compound & symmetry & method & bulk resistivity times mean free path along the axis where the product is largest [×10⁻¹⁶ Ω m²] \\
\hline
tetragonal LaPd$_2$Pt & P4/mmm & r2SCAN & 20.2 \\